First-principles data

## monoclinic Ga2AlInAsBi3 (Cm, monoclinic), uniaxial ε_[010] = +2%, ε_⊥ = 0
DFT (PBE) results
remark: doubtful
DOS within ~0.2 eV of E_F: 0.070 states/eV per atom

## TaVB2 (R-3m)
DFT (PBE) results
DOS within ~0.2 eV of E_F: 0.250 states/eV per atom
mean carrier speed at the Fermi energy: 4.540 10⁵ m/s

## tetragonal FeRu (P4/mmm, tetragonal), uniaxial [100] strain of +0.5%
r2SCAN+rVV10 results
remark: doubtful
DOS within ~0.2 eV of E_F: 1.292 states/eV per atom
mean carrier speed at the Fermi energy: 4.564 10⁵ m/s
strain energy E_s: 0.424 meV per atom
σ (uniaxial, tension positive): 2.410 GPa

## hexagonal close-packed lead
DFT (PBE) results
DOS within ~0.2 eV of E_F: 0.552 states/eV per atom
mean carrier speed at the Fermi energy: 11.70 10⁵ m/s

## Ga2STe2, atomically thin sheet
DFT (PBE) results
DOS within ~0.2 eV of E_F: 0.383 states/eV per atom

## orthorhombic Co2Pt3Al5 (Cmmm, orthorhombic), using the Co2Ni3Al5 cell parameters
DFT (PBEsol) results
DOS within ~0.2 eV of E_F: 0.483 states/eV per atom
DOS spin polarization near E_F: 1.05 %
largest atomic spin magnetic moment: 0.224 μB

## cubic ordered Si0.5Sn0.5 (Fm-3m, cubic)
r2SCAN meta-GGA results
DOS within ~0.2 eV of E_F: 0.512 states/eV per atom
mean carrier speed at the Fermi energy: 12.93 10⁵ m/s

## orthorhombic ordered PtGe0.5Si0.5 (Pmc21, orthorhombic), uniaxial [100] strain of -1.6%
WC results
DOS within ~0.2 eV of E_F: 0.237 states/eV per atom

## LaB6 (Pm-3m), at 4 GPa
rSCAN results
DOS within ~0.2 eV of E_F: 0.121 states/eV per atom

## orthorhombic Ti2PbSnO6 (Pmm2, orthorhombic)
DFT (PBE) results
DOS within ~0.2 eV of E_F: 0.328 states/eV per atom
DOS spin polarization near E_F: 0.87 %
largest atomic spin magnetic moment: 0.360 μB

## Cu2Co3Ni3 (P-4m2)
DFT (PBEsol) results
DOS within ~0.2 eV of E_F: 1.302 states/eV per atom
DOS spin polarization near E_F: -74.17 %
largest atomic spin magnetic moment: 1.693 μB

## tetragonal Fe2Pt3Ni3 (P4mm, tetragonal), ε_biax = +2% in the (001) plane
LDA (VWN) results
DOS within ~0.2 eV of E_F: 1.000 states/eV per atom
DOS spin polarization near E_F: -51.30 %
largest atomic spin magnetic moment: 2.967 μB

## orthorhombic Ti2TaAl3 (Pmmm, orthorhombic), ε_biax = +2% in the (100) plane
DFT (PBE) results
DOS within ~0.2 eV of E_F: 0.666 states/eV per atom
strain energy E_s: 11.39 meV per atom
average of the two in-plane principal stresses (tension taken as positive): 5.025 GPa

## alpha-nickel(II) sulfide, ε_biax = -1.2% in the (11-20) plane
r2SCAN meta-GGA results
DOS within ~0.2 eV of E_F: 0.579 states/eV per atom

## FePtNi2 (R-3m)
DFT (PBE) results
DOS within ~0.2 eV of E_F: 1.031 states/eV per atom
mean carrier speed at the Fermi energy: 3.313 10⁵ m/s
DOS spin polarization near E_F: -63.82 %
largest atomic spin magnetic moment: 2.712 μB

## Ni (nickel)
WC results
DOS within ~0.2 eV of E_F: 1.613 states/eV per atom
mean carrier speed at the Fermi energy: 2.927 10⁵ m/s
DOS spin polarization near E_F: -78.94 %
largest atomic spin magnetic moment: 0.669 μB
experimental value: ordered moment 0.6 μB (fcc, for Ni, 0 K, neutron diffraction)

## trigonal NbReS3Se (P3m1, trigonal)
r2SCAN meta-GGA results
DOS within ~0.2 eV of E_F: 0.692 states/eV per atom

## TiN (titanium nitride)
WC results
DOS within ~0.2 eV of E_F: 0.416 states/eV per atom
mean carrier speed at the Fermi energy: 7.120 10⁵ m/s

## rhombohedral Hg2PF (R3m, rhombohedral)
PBE+D3(BJ) results
DOS within ~0.2 eV of E_F: 0.214 states/eV per atom
mean carrier speed at the Fermi energy: 5.247 10⁵ m/s

## monoclinic ordered PtSi0.25Ge0.75 (Pm, monoclinic)
DFT (PBEsol) results
DOS within ~0.2 eV of E_F: 0.241 states/eV per atom

## trigonal ordered Hf0.5Zr0.5Se1.5Te0.5 (P3m1, trigonal), +1% biaxial (0001) strain at constant perpendicular cell length
DFT-LDA results
DOS within ~0.2 eV of E_F: 0.189 states/eV per atom

## tetragonal In (indium) (I4/mmm, tetragonal)
DFT (PBE) results
DOS within ~0.2 eV of E_F: 0.469 states/eV per atom
mean carrier speed at the Fermi energy: 14.32 10⁵ m/s
c11: 41.13 GPa
c12: 30.15 GPa
c13: 33.33 GPa
c33: 38.92 GPa
experimental value: C11 45.4 GPa (body-centered tetragonal, single crystal, 298 K, adiabatic), C12 40.56 GPa (bct, single crystal, 77 K), C13 40.5 GPa (single crystal, 293 K), C33 45.1 GPa (tetragonal, single crystal)

## VMo3P4 (Pmm2), +3% uniaxial strain along [001]
DFT (PBEsol) results
DOS within ~0.2 eV of E_F: 0.574 states/eV per atom

## trigonal CaLa2Ti (P-3m1, trigonal)
DFT (PBE) results
DOS within ~0.2 eV of E_F: 1.508 states/eV per atom
mean carrier speed at the Fermi energy: 2.270 10⁵ m/s

## rhombohedral CoRu (R-3m, rhombohedral)
DFT (PBEsol) results
remark: not the ground state; doubtful
DOS within ~0.2 eV of E_F: 1.380 states/eV per atom
DOS spin polarization near E_F: -8.43 %

## tetragonal HfCrN2 (P4/mmm, tetragonal)
DFT (PBEsol) results
DOS within ~0.2 eV of E_F: 0.333 states/eV per atom
mean carrier speed at the Fermi energy: 6.072 10⁵ m/s
DOS spin polarization near E_F: 11.65 %
largest atomic spin magnetic moment: 2.641 μB

## HfAgGa2 (P4/mmm), -3% biaxial strain in the (001) plane
r2SCAN meta-GGA results
DOS within ~0.2 eV of E_F: 0.302 states/eV per atom
mean carrier speed at the Fermi energy: 7.491 10⁵ m/s
average of the two in-plane principal stresses (tension taken as positive): -6.635 GPa

## tetragonal YCo2Ge2 (I4/mmm, tetragonal)
RPBE results
DOS within ~0.2 eV of E_F: 0.676 states/eV per atom

## trigonal TaW2Mo2C5 (P3m1, trigonal), under an applied pressure of 1.5 GPa
DFT (PBEsol) results
DOS within ~0.2 eV of E_F: 0.289 states/eV per atom

## Ti4AlC2Sn (P-6m2), +6.75% shear strain between [11-20] and [0001]
DFT (PBE) results
DOS within ~0.2 eV of E_F: 0.372 states/eV per atom
strain energy E_s: 20.91 meV per atom
τ_shear: 6.609 GPa

## monoclinic ordered PbSiSe1.5Te1.5 (Cm, monoclinic)
r2SCAN+rVV10 results
DOS within ~0.2 eV of E_F: 0.251 states/eV per atom

## LaTi2BiO6 (R32), +0.8% biaxial strain in the (0001) plane
r2SCAN meta-GGA results
DOS within ~0.2 eV of E_F: 0.368 states/eV per atom